Formula	Space group	System	Theory	Remark	E_f [eV/atom]	experiment
Ga5Sb2P2As	Pm	-	DFT-PBEsol	-	-0.2	-
PdPtSi₂	Pmn2₁	-	DFT-r2SCAN	doubtful: it includes the strain energy of another functional's geometry	-0.6	-
Cu₅Pd	C2/m	-	DFT-PBEsol	doubtful: it includes the strain energy of another functional's geometry	0.0	-
ordered GaP₀.₅As₀.₅	Pmc2₁	-	DFT (LDA)	-	-0.3	-
BeF2	P6222	-	SevenNet-l3i5+D3(BJ) (machine-learned potential)	-	-3.3	BeF2 (quartz type, P3121): formation enthalpy = -1026.8 kJ/mol (298 K)
PtSnNbSe₄S₂	-	2D slab	PET-MAD-S 1.6 (machine-learned potential)	-	-0.6	-
ZrSnS4	P2/m	sheet, 1 layer	r2SCAN+D3(BJ)	-	-1.1	-
ZrHfMgO₅	Amm2	-	DFT-PBEsol	-	-3.4	-
PbSiAs₂	R3m	-	DFT-PBE	doubtful: it includes the strain energy of another functional's geometry	0.1	-
InGaAsSb	Pmm2	-	DFT (LDA)	doubtful: it includes the strain energy of another functional's geometry	-0.1	-
AlIn₂P₂As	Cm	-	PET-OMAD-S (machine-learned potential)	-	-0.3	-
Mg₂Ca₂OF₆	Pmmn	-	SevenNet-0 (machine-learned potential)	-	-3.5	-